Simulation summary

cleavage of RuO4* into RuO3* and O* on CsCl-structured RuSi(110) with Ru/Si termination and 14.4 preadsorbed Si per nm², surface cell area 0.97 nm² by RPBE//rev-vdW-DF2 (remark: the surface itself rearranges; the barrier may be far too high, as the top wasn't joined to the reactant; no saddle, as the path falls straight to the products; further bonds break past the saddle) -> apparent activation energy along the proposed path, relative to the reactant in the gas phase -5.81 eV
β-Si3N4(0001) covered with NH2 (6.0 nm⁻²) and NH (6.0 nm⁻²), band of the N-C stretch of CH3 bonded to N (mixed with the C-C stretch of CH3 bonded to C; the lower in wavenumber of 2 such; one mode per cell) at the reacting site before the step N-Hf(NH2)(NEtMe)2* + NH3 → N-Hf(NH2)2(NEtMe)* + HNEtMe (earlier: Hf(NEtMe)4 binds at N-H and loses NEtMe as HNEtMe, then NH3 replaces the grafted group's NEtMe with NH2, releasing HNEtMe), cell area 1.5 nm² by rev-vdW-DF2 -> average bond length for the stretching mode 1.455 angstrom
pair of Al2Te3 monolayers isostructural with α-In2Se3 and stacked as AbBcA (lower, fourfold side down) and BaCcB (upper, fourfold side up), stacking listed bottom to top, anions in uppercase by DFT (LDA) (remark: not checked against measurements) -> vdW gap d_vdW (atomic plane to atomic plane) 3.239 angstrom, potential step (top vacuum minus bottom vacuum) 64.8 mV, ω_shear (rigid layers) 13.2 1/cm, interlayer breathing frequency ω_LB in the rigid-layer model 22.0 1/cm, difference in mean electrostatic potential at the atomic sites (upper layer minus lower) 59.4 mV
polar Pca2_1 Hf0.5Zr0.5O2(001) slab between the Ti faces of two TiN(111) electrodes shorted together, ordered-alloy film 8 cation planes thick, rock-salt TiN strained to match it, abrupt single-domain model, polarization from the cubic fluorite reference, top interface with Mo taking the metal sites of the electrode's first plane, P pointing toward the top interface by LDA on r2SCAN+rVV10 geometries (remark: not checked against measurements) -> E_z in the film (+z along the out-of-plane polarization) 5.0 MV/cm
fluorine incorporated in place of oxygen in an amorphous InGaZnO4 network quenched at 270 kelvin per picosecond, first shell of the O site before the defect is introduced: Ga at 1.82 Å, In at 2.13 and 2.18 Å by DFT-r2SCAN (remark: a learned potential made the glass; not checked against measurements; one site in one model) -> Fermi level, counted upwards from the conduction band minimum, at which the ion takes two electrons and parts into a neutral O vacancy and a distant ion (charge +1) 0.63 eV
InAlP2:Si (P-4m2, [Si] = 6.8×10²⁰ cm⁻³, 6.25% of In sites), neutral dopants arranged periodically in an ordered alloy, fixed undoped r2SCAN cell, without spin-orbit interaction by DFT-r2SCAN (remark: not checked against measurements) -> zone-folding-corrected Fermi velocity ratio v_F(doped)/v_F(undoped band) 0.96, unfolded spectral weight at the Fermi wave vector k_F 81 %, Si character of the band at the Fermi surface 7.6 %, site-projected band weight at the Fermi surface (replaced atom, before doping) 2.8 %
isolated Co(ads) at step B (triangular microfacet) of Ru(0001) by transition-state theory on RPBE with PBEsol's prefactor (remark: the same calculation in r2SCAN+rVV10 missed its lab check on barriers) -> single-path rate of terrace migration by hopping at 25 °C 1.3e+08 s⁻¹, single-path rate of terrace migration by hopping at 100 °C 1e+09 s⁻¹, single-path rate of terrace migration by hopping at 250 °C 1e+10 s⁻¹, single-path rate of terrace migration by hopping at 400 °C 3.8e+10 s⁻¹
individual tantalum atom adsorbed on the (100) surface of copper under an equibiaxial compressive strain of 3% by transition-state theory on RPBE with r2SCAN+rVV10's prefactor (remark: not checked against measurements; functionals disagree on its spin) -> rate constant k_hop(25 °C) per path, easiest direction 5.8 s⁻¹, rate constant k_hop(100 °C) per path, easiest direction 1300 s⁻¹, rate constant k_hop(250 °C) per path, easiest direction 600000 s⁻¹, rate constant k_hop(400 °C) per path, easiest direction 1.8e+07 s⁻¹
clean (001) surface of germanium with 2×1 periodicity, reaction H2Se(g) → SeH* + H* (dissociative adsorption) at the two atoms of one dimer (bare Ge and bare Ge), 2.56 nm² surface cell by RPBE//r2SCAN+rVV10 (remark: r2SCAN+rVV10 missed its lab check on barriers) -> surface reaction barrier from the adsorbed reactant, E_act 0.23 eV, ΔE_TS with reactants at infinite separation as reference -0.08 eV, reverse barrier 1.12 eV
a shorted capacitor of polar (Pca21) HfO2 (111) between Ru(0001) electrodes, 6 cation planes thick, hcp Ru strained to fit the film, abrupt single-domain model, polarization counted from cubic fluorite, with 1/2 O added for each outermost cation at its top interface by TASK on r2SCAN+rVV10 geometries (remark: not checked against measurements; such voltages were far off in lab checks, mostly with the wrong sign) -> V_bi at D = 0 (top electron barrier minus bottom) 0.50 V
clean β-Ga2O3(010) surface, Si atom (bonded to 3 C and N) of intact adsorbed SiMe3(NMe2), areal coverage of 0.73 per square nanometer by HSE06 ΔSCF on r2SCAN+rVV10 geometries (remark: its lab check passed, but had no case like this; the surface is metastable, as it has a lower form) -> Si 2p3/2 binding energy (referenced to the vacuum level of the adsorbate-free surface, calibrated to one measured line) 106.96 eV
clean TiO2-terminated tetragonal SrTiO3(001) surface after substitution of 2.5 O nm⁻² by 2 Cl each, reaction O(surface) + 2 HCl(g) → 2 Cl(surface) + H2O(g), 1.21 nm² surface cell by (RPA+rSE)@PBEsol//r2SCAN+rVV10 (remark: not checked against measurements; rSE may overbind here) -> mean energy change of the reaction on going from zero to this coverage -1.55 eV
amorphous InZnO_x (In/Zn = 1/1), In atom (bonded to 6 O; 3.44 Å from the defect) at interstitial H (charge +1; as a hydroxyl; nearest metals Zn at 2.5 Å, Zn at 2.5 Å, In at 2.6 Å, Zn at 2.9 Å and Zn at 2.9 Å) by LAK on r2SCAN geometries (remark: such values missed their lab check, which had only other elements; a learned potential made the glass) -> ¹¹⁵In quadrupolar coupling constant C_Q -180 MHz
amorphous InZnO_x (In/Zn = 1/3), Zn atom (bonded to 4 O; 3.70 Å from the defect) at an O vacancy (charge 0; the missing O was bonded to 1 In and 3 Zn; nearest metals Zn at 1.8 Å, Zn at 1.9 Å, In at 2.2 Å, Zn at 2.8 Å and Zn at 3.4 Å) by HSE06 on r2SCAN geometries (remark: such values missed their lab check; a learned potential made the glass) -> C_Q(⁶⁷Zn) 22.9 MHz
amorphous In-Ga-Zn oxide (In:Ga:Zn = 1:1:2), In atom (neighbours O at 2.09, 2.11, 2.16, 2.20 and 2.21 Å; nearest metal In at 3.03 Å; 6.34 Å from the defect) at an O vacancy with one H 3.1 Å away (charge 0; as H on metal; the missing O was bonded to 2 Ga and 1 Zn; the metals nearest to the vacant site are In at 1.9 Å, Zn at 2.2 Å, Ga at 2.7 Å, In at 3.0 Å and Ga at 3.1 Å) by LAK on r2SCAN geometries (remark: not checked against measurements; a learned potential made the glass; it may ionize in a larger cell; the isotropic part lacks core polarization; this form is never the stable one in HSE06) -> isotropic ¹¹⁵In HFCC 48.6 MHz, smallest-magnitude eigenvalue of the In-115 hyperfine matrix 48.1 MHz, middle eigenvalue of the In-115 hyperfine matrix (ordered by magnitude) 48.1 MHz, principal ¹¹⁵In hyperfine coupling constant of greatest magnitude 49.5 MHz
MgZn7Se8 (F-43m), Si on Mg's site, an ordered alloy, in the growth that favours it most, with chemical potentials relative to the elements of 0 eV for Si and -2.1 eV for Mg by r2SCAN with HSE06 band edges (remark: not checked against measurements) -> formation energy (charge +2, Fermi level at VBM) -1.52 eV, formation energy (charge 0, Fermi level at VBM) 2.17 eV
ruthenium monoaluminide (Pm-3m), interstitial-interstitial C–H complex, CsCl-type, supercell with 108 lattice sites by RPBE on rescaled r2SCAN geometries (remark: not checked against measurements) -> E_b of the most stable configuration found (E_b > 0 for attraction) 0.010 eV
elementary step CH3CH2I(ad) → CH2CH2I(ad) + H(ad) on acac-modified Rh(111) (ligand density 1.9 nm⁻²), 1.57 nm² cell, acac: acetylacetonate by harmonic transition-state theory on r2SCAN+rVV10//rev-vdW-DF2 (remark: the same calculation in rev-vdW-DF2 missed its lab check on clean surfaces' barriers; an adsorbed state may be short-lived; the slab's lower magnetic state isn't used) -> log10 of the reverse rate constant in s⁻¹ at 300 °C, per site at unit coverages 6.4
amorphous phase of In-Ga-Zn-O with 1:3:2 cation stoichiometry, Ga atom (with a share of the trapped electrons; neighbours O at 1.81, 1.93 and 1.99 Å; nearest metal Ga at 2.66 Å; 1.48 Å from the defect) at an O vacancy (charge 0; the missing O was bonded to 2 Ga and 1 Zn; nearest metals Ga at 1.5 Å, Ga at 1.5 Å, Zn at 2.0 Å, Ga at 2.9 Å and Zn at 3.5 Å) by DFT-r2SCAN (remark: a learned potential made the glass) -> gain ΔN_s in sphere-integrated s-state occupation, referenced to the same atom in the defect-free system 0.07
gas-phase ion-pair formation e⁻ + SbH2(NEt2) → SbH2⁻ + NEt2⁺ (rearranged) + e⁻ by PBE0-D3(BJ)//ωB97X-D3(BJ) (remark: not checked against measurements) -> 0 K thermochemical threshold energy 5.75 eV
HfZrO4 (Pc), La on Zr's site next to W on Hf's site, an ordered alloy, in its lowest form at each charge by DFT-HSE06 (remark: not checked against measurements) -> relaxation volume ΔV_rel of the +1 charge state, Fermi energy at the valence band edge 10.2 Å3, defect relaxation volume in charge state +1 at E_F = E_CBM 12.0 Å3, dE_f/dε_∥ ((001) biaxial strain, tension positive, charge state +1, E_F = E_VBM) -202 meV/%, formation energy strain slope, uniaxial tension ∥ [100], q = +1, E_F − E_VBM = 0 -97 meV/%
bare Mo(110), Cl atom (bonded to Al, and to Mo of the surface) of intact adsorbed AlMeCl2, coverage 0.89 per nm² by r2SCAN+rVV10 (remark: at best metastable, as a reacted form is lower) -> length of the Cl–Al bond 2.30 angstrom, adsorbate–surface Cl–Mo bond length 2.54 angstrom, height z (z = 0 at the top heavy atom of the adsorbate-free surface) 2.6 angstrom
amorphous GaZnO_x (Ga/Zn = 5/1), Ga atom (bonded to 4 O; to 5 O without the defect; 2.15 Å from the defect) at an O vacancy (charge +2; the missing O was bonded to 3 Ga; nearest metals Ga at 2.0 Å, Ga at 2.1 Å, Ga at 2.7 Å, Ga at 2.7 Å and Zn at 3.2 Å) by LAK on r2SCAN geometries (remark: such values missed their lab check; a learned potential made the glass) -> NQCC C_Q for Ga-71 14.3 MHz
diffusion of the interstitial H along the coincidence interface of C54 TiSi2(001) with Si-terminated 3C-SiC(111), 3:7 surface cell match, 10.7° rotation, SiC strained by 1.6% and 1%, a < b < c setting by DFT-PBEsol (remark: the same calculation in r2SCAN missed its lab check; an idealized interface) -> defect segregation energy with respect to bulk TiSi2 (negative = bound) -0.30 eV